{"compound": "YIrC2", "space_group": "Amm2", "system": "on the lattice of YCoC2", "method": "GGA-PBE", "nearest-neighbor distance averaged over all atoms [angstrom]": 1.815, "Ir-site bond length averaged over the 4 nearest neighbours [angstrom]": 1.964}